a-InGaZnO4 (cooling rate 270 K/ps), Ga atom (neighbours O at 1.85, 1.86 and 1.87 Å; H at 1.57 Å; nearest metal Zn at 2.63 Å; 1.57 Å from the defect) at interstitial H (charge -1; as H on metal; nearest metals Ga at 1.6 Å, Ga at 2.0 Å, In at 2.6 Å, Zn at 3.5 Å and Zn at 3.5 Å) by LAK ΔSCF on r²SCAN geometries (remark: not checked against measurements; a learned potential made the glass; usually not the lowest form at this charge; without the cell's charged background, about 0.2 eV higher per unit of positive charge) -> ΔBE(Ga 2p) relative to the Ga mean in the defect-free film -0.26 eV